Calculated properties

HSE06@PBE run on Ca3PbF8 (P4/mmm, no. 123), +1.8% shear, axes [110] and [001] finished: calculated smallest direct gap = 6.059 eV
optB88-vdW run on NaLi3Ta2Nb2O12 (Cm, no. 8), -1.5% isotropic strain within the (001) plane finished: calculated smallest direct gap = 3.485 eV
DFT-PBE run on BaAg2SnS4 (I222), +4.5% shear strain between [100] and [010] finished: calculated smallest direct gap = 0.997 eV
GW (G₀W₀@PBE) run on WTeO6 (P4/mmm, no. 123) finished: calculated smallest direct gap = 2.701 eV
DFT-PBE run on zinc-blende ZnS (F-43m), +1.6% uniaxial strain along [001], other dimensions held finished: calculated smallest direct gap = 1.927 eV; vs expt.: unstrained ZnS (sphalerite, F-43m): band gap 3.7 eV (0 K)
GLLB-SC run on BaFCl (P4/nmm, no. 129), -0.5% isotropic strain within the (100) plane finished: calculated smallest direct gap = 9.297 eV
HSE06@PBE run on HfGe3O8 (Cmmm, no. 65), -3.6% isotropic strain within the (001) plane finished: calculated smallest direct gap = 4.166 eV
DFT (r2SCAN) run on tetragonal BaTiO3 (P4mm), +1% biaxial strain in the (100) plane finished: calculated smallest direct gap = 2.730 eV; vs expt.: unstrained BaTiO3 (tetragonal, P4mm): smallest direct gap 3.13 eV (single crystal, 298 K, from k^2 extrapolation, optical absorption edge)